| crystal | symmetry | theory | remark | alloy formation enthalpy from the P-6m2 parent compounds TiO and TiSe [meV atom⁻¹] |
|---|---|---|---|---|
| Ti2SeO | P-62m | vdW-DF-cx | doubtful: it includes the strain energy of another functional's geometry | 468.0 |